When the (11-20) surface of RuCo3Ni2 [P3m1] (6.3 Å film) is calculated with DFT-PBEsol, the surface energy is 2.88 J/m².
We ran HSE06@PBE on the (100) surface of ZrO2 [#29] (8.0 Å thick film) and found that its ionization potential is 8.37 eV.